First-principles data

1. a-HfO2 slab with 6.7 surface OH per nm², reaction O-H* + Hf(NMe2)4 → O-Hf(NMe2)3* + HNMe2 (Hf(NMe2)4 = tetrakis(dimethylamido)hafnium) at a full inhibitor layer of chlorotrimethylsilane (bound by SiMe3Cl + H* → SiC3H9* + HCl; 2.5 per nm²), less one molecule per cell,, 1.19 nm² supercell: ωB97M-V//r²SCAN+rVV10 (remark: not checked against measurements; from a constrained structure, not a true saddle; one patch of a glass that a learned potential made) ΔE‡ relative to the separated reactants -1.37 eV, transition-state energy difference between the inhibited and uninhibited surfaces (inhibited − uninhibited, each at its best site) 0.76 eV
2. Al3V [I4/mmm], antisite disorder, D022 structure, long-range order parameter 0.00, where 1 is ordered and 0 random: LDA on PBEsol geometries (remark: run without spin, though such a defect may be magnetic; a cell changed shape, which a film might not allow) DOS at EF 0.62 states/(eV atom), excess energy per atom over the defect-free crystal 0.197 eV/atom
3. the reaction Mo(C6H6)2* + O* → Mo(cyclo[CCHCHCHCHCH])(C6H6)* + OH* on Mo(110): rev-vdW-DF2 (remark: this method puts whole depositions too far uphill) ΔEr (each adsorbed species calculated separately) -2.47 eV
4. bare RuAl(110), Cl atom (bonded to 2 Ru and Al of the surface; one of 3 alike) of reacted GeCl4 (split into ClGe (on Ru) and 3 × Cl (on Al and Ru)), coverage 1.00 per nm²: r²SCAN ΔSCF on r²SCAN+rVV10 geometries (remark: its lab check passed, but had no case like this; other products may be lower) Cl 2p3/2 core-level binding energy (CLBE, Fermi-level reference, aligned to one measured peak) 198.90 eV
5. nitrogen substituting for oxygen in amorphous indium gallium zinc oxide (In:Ga:Zn = 4:2:3), O position, pre-defect bond distances (Å): 1.82 (Ga), 1.97 (Zn), 2.02 (Zn), 2.26 (In), EC − EF = 0, ref. ½N2 and ½O2: HISS (remark: a learned potential made the glass; not checked against measurements, and a related check on crystals missed; one site in one model) formation energy in charge state +1 6.58 eV, formation energy in charge state -1 3.91 eV
6. bare ruthenium(0001) versus amorphous SiO2, OH coverage 4.1 nm⁻², initial uptake of tricarbonyl(trimethylenemethane)ruthenium after the inhibitor iodoethane (100 Pa; a full layer wherever it stays), at 10 Pa precursor: transition-state theory on optB88-vdW//r²SCAN+rVV10 (no better than guessing on published processes) (remark: r2SCAN+rVV10 missed its lab check on sticking probabilities; first steps on ideal surfaces, not a film's selectivity; one patch of a glass that a learned potential made; the limits are for a further step that takes 1 s or no time; the reference surface relaxed to a lower form; the slab has a lower form; this approach missed its lab check on selectivity; uptake on Ru(0001) is rough) log10 uptake-rate ratio, Ru(0001) over SiO2, at 250 °C (lower bound) -5.3, log10 uptake-rate ratio, Ru(0001) over SiO2, at 350 °C (lower bound) -6.1, upper bound on log10 of the uptake-rate ratio, Ru(0001) to SiO2, at 250 °C -3.1, upper bound on log10 of the uptake-rate ratio, Ru(0001) to SiO2, at 350 °C 0.0
7. atomic Si adsorbed on Si-terminated CoSi2(111) precovered with 16.1 Si per nm², surface cell area 1.49 nm²: rev-vdW-DF2 shortest Si(adsorbate)–Si(surface) bond length 2.51 angstrom
8. AlN(10-10), with one NH2 on each top Al and one H on each top N, after adsorbing 4.3 HF per nm², 0.93 nm² cell: r²SCAN+rVV10 Bader charge state (average net charge) of newly added H attached to 1 N 0.39 e, average H–N bond length of added H bonded to 1 N 1.020 angstrom
9. Si–N bond-breaking reaction of Si(OH)3-NHSiH3 (a cluster representing silicon nitride) with HF and HCl in water, 3 extra explicit H2O, [preassociated etchant] = 1 M, associative mechanism: ωB97M-V/C-PCM//B3LYP-D4 (remark: this method missed its lab check) Gibbs free energy of the reactant complex relative to the separated reactants at 25 °C -0.5 kJ/mol, free energy of TS1 (Si–F formation with H transfer) relative to the isolated reactants at 25 °C 16.9 kJ/mol, G_rel of the intermediate (adduct, 25 °C, separated reactants as reference) -23.6 kJ/mol, Gibbs free energy of TS2 (Si–N bond cleavage) relative to the separated reactants at 25 °C -3.4 kJ/mol, ΔG of the product complex vs. separated reactants (25 °C) -87.6 kJ/mol
10. model SiOCH: methylated a-SiO2, 2.8 Si-CH3 nm⁻², 1.4 OH nm⁻², reaction OH* + triazole → C2H2N3* + H2O (triazole = 1,2,4-triazole), 1.45 nm² supercell: ωB97M-V//r²SCAN+rVV10 (remark: not checked against measurements; one patch of a glass that a learned potential made; the slab may have a lower form) final-state energy with products adsorbed, relative to reactants at infinite separation 0.20 eV, ΔE, separated reactants → separated products 0.38 eV, desorption energy of the gaseous by-product 0.18 eV
11. perovskite (SrTiO3)_4 containing 1 substitutional Ba at Sr positions, (110) film biaxially strained by 0%, Pm structure: DFT (LDA) (remark: not checked against measurements; for one orientation of the dopants; its symmetry isn't settled) strain-induced energy change ΔE from the zero-stress state 0.0 meV per formula unit, mean biaxial stress (negative if compressive) 0.1 GPa
12. gas-phase reaction TaEtCl4 → TaHCl4 + C2H4: transition-state theory on ωB97M(2)//PBE0-D3(BJ) (remark: not checked against measurements; the saddle lies below the separated products) log10 of the high-pressure-limit rate constant in s⁻¹ at 200 °C 1.0, log10 of the high-pressure-limit rate constant in s⁻¹ at 300 °C 3.1, log10 of the high-pressure-limit rate constant in s⁻¹ at 400 °C 4.5